DFT results

- AgHgPS₃ in Cc: LDA average electron effective mass 0.44 mₑ
- AlNbO₄ in P4̄m2, at 20 GPa: PBE (remark: doubtful) average electron effective mass 0.74 mₑ
- HfSSe, sheet: LDA (remark: doubtful) average electron effective mass 0.34 mₑ
- Ba₃HfO₉Ti₂ in P4mm: LAK average electron effective mass 0.77 mₑ
- La₂O₇ScTa in Cmmm, at the lattice parameters of La₂LuTaO₇: PBE average electron effective mass 1.87 mₑ
- CsO3Cl in Pnma, +1.2% biaxial strain in the (001) plane: PBEsol average electron effective mass 2.15 mₑ
- LaNaO₆Ti₂ in P4/mmm: PBEsol (remark: doubtful) average electron effective mass 0.60 mₑ
- GeHf₂O₈Sn in Cmm2: rSCAN average electron effective mass 0.48 mₑ
- K₃NbO₈ in I4̄2m: revTPSS average electron effective mass 2.71 mₑ
- zinc-blende AlP, +1.6% biaxial strain in (001), no Poisson relaxation: LDA average electron effective mass 0.34 mₑ
- Al₂GaInP₄ in R3m, +1.5% uniaxial deformation along [0001], cell otherwise fixed: LDA average electron effective mass 0.32 mₑ
- BiNbO₆Sr₂ in Amm2: AM05 average electron effective mass 2.07 mₑ